Computed values

[HSE06] 3C-SiC (#216), Cr incorporated on the Si sublattice, 3C polytype, charge 0, spin 1, about Td symmetry, nucleus: C with 4 Si at 1.89 Å, 3.62 Å from the atom with the most spin, mean of 12 alike: isotropic ¹³C hyperfine coupling a = 0.21 MHz, axial ¹³C hyperfine coupling b (A∥ = a + 2b) = 0.48 MHz, net spin on the atom (in its Voronoi cell) = 0.000 electrons